Calculated properties

Compound, Space group, Case, Functional, Net moment [μB/atom]
AuInCr4S8, F-43m, ferromagnetic, GGA-PBEsol, 0.85
SbVSe4, P-6m2, (0001) in-plane biaxial strain of +1%, DFT-LDA, 0.14
RhCo, P-6m2, +1% biaxial strain in the (11-20) plane, rVV10, 1.26
BaV2O6, C222, -, PBE+U, 0.00
MnSnSe3, R3, "uniaxial ε_[0001] = +2%, ε_⊥ = 0", HSE06 hybrid DFT, 0.76
Fe2Co3Pt3, P-4m2, -, r2SCAN meta-GGA, 1.61
VTaO4, Cmmm, -, PBE+U, 0.33
DyBi2O4F, P4/mmm, -, GGA-PBE, 0.63